First-principles data

When the reaction C6H6N* + H2 → aniline + H* at a full inhibitor layer of aniline (bound by aniline → C6H6N* + ½ H2; 2.7 per nm²) on bare W(110) surface (at a gas pressure of 10 Pa, in a 1.48 nm² simulation cell) is calculated with transition-state theory on optB88-vdW//r2SCAN+rVV10 (remark: r2SCAN+rVV10 missed its lab check on layers' densities and losses; the loss may only thin the layer), the lg(r$_{net}$ / s⁻¹) per site, competing pathways excluded, T = 150 °C is -16.6, the lg(r$_{net}$ / s⁻¹) per site, competing pathways excluded, T = 250 °C is -9.8, the lg(r$_{net}$ / s⁻¹) per site, competing pathways excluded, T = 350 °C is -6.4 and the lg(r$_{net}$ / s⁻¹) per site, competing pathways excluded, T = 450 °C is -4.3. When the reaction Mo(PhEt)(PhEt·H)* + H2 → Mo(PhEt·H)(H2)* + PhEt (with the co-reactant's H-H bond parted) on methylated amorphous SiO2 (a model of SiOCH), with 2.8 Si-CH3 and 1.4 OH per nm², carrying the product of O-H* + Mo(PhEt)2 → O-Mo(PhEt)(PhEt·H)* (at a gas pressure of 10 Pa, in a 1.45 nm² simulation cell) is calculated with transition-state theory on optB88-vdW//r2SCAN+rVV10 (remark: not checked against measurements; a lower path may exist; an approximate top, which may be no true saddle; its electronic state is in doubt; one patch of a glass that a learned potential made; the precursor's own reaction is doubtful; the slab may have a lower form; with estimated vibrations), the log10 of the first-order rate constant for reaction of the adsorbed species, in s⁻¹, at 250 °C is -1.0. When the reaction C4H9S* + H2 → Et2S + H* at a full inhibitor layer of diethyl sulfide (bound by Et2S → C4H9S* + ½ H2; 2.7 per nm²) on bare Cu(111) surface (in-plane cell area 1.48 nm²) is calculated with rev-vdW-DF2//r2SCAN+rVV10 (remark: r2SCAN+rVV10 missed its lab check on layers' densities and losses), the energy of the transition state with respect to the separated reactants is 0.64 eV, the largest local barrier along the path, from an on-path minimum is 0.69 eV and the final-state energy with products adsorbed, relative to reactants at infinite separation is -0.88 eV. We ran r2SCAN+rVV10 on the reaction MoOCl3* + H2 → MoHCl3(OH)* on TiN(111), with a full layer of O in the places of the next N, and H on one O in three, carrying the product of O-H* + MoOCl4 → O-MoOCl3* + HCl (0.93 nm² cell) (remark: not checked against measurements; other bonds change too; the precursor's own reaction is doubtful) and found that its transition-state energy relative to the adsorbed state is 1.24 eV, its energy of the transition state with respect to the separated reactants is 1.16 eV and its energy of the adsorbed products relative to the separated reactants, with surface annealing is -0.14 eV. We ran ωB97M-V//r2SCAN+rVV10 on the reaction O-[C3H9Si]* + ZnEt2 → O-ZnEt* + [C3H9Si]Et (ZnEt2 = diethylzinc) at a full inhibitor layer of (dimethylamino)trimethylsilane (bound by SiMe3(NMe2) + H* → SiC3H9* + C2H7N; 2.5 per nm²) on amorphous HfO$_2$ with 6.7 OH/nm² (in-plane cell area 1.19 nm²) (remark: not checked against measurements; one patch of a glass that a learned potential made) and found that its energy of the transition state with respect to the separated reactants is 1.46 eV, its transition-state energy relative to the adsorbed state is 2.15 eV, its final-state energy with products adsorbed, relative to reactants at infinite separation is -0.80 eV and its overall reaction energy, separated reactants to separated products is 0.10 eV. We ran transition-state theory on r2SCAN+rVV10 on tetrakis(dimethylamido)hafnium adsorbed on a full inhibitor layer of pentanenitrile (bound by BuCN → C5H8N* + ½ H2; 2.5 per nm²), less one molecule per cell, on bare Ru(0001) (1.57 nm² cell, gas at 10 Pa) (remark: not checked against measurements; with estimated vibrations) and found that its lg θ$_{eq}$ for molecular adsorption at 250 °C, with no reactions considered is 0.0.